Calculated properties

| crystal | case | method | vacuum work function [eV] |
|---|---|---|---|
| WS₂ (tungsten(IV) sulfide) | nanosheet, uniaxial Δa/a_0 = +6%, with a the shortest lattice vector | LDA | 6.00 |
| ZrTe2 | sheet, +1% uniaxial strain along a shortest lattice vector | LDA | 5.11 |
| Re3S4Se2 | sheet | r2SCAN | 4.32 |
| NbSeTe | nanosheet | PBEsol | 5.10 |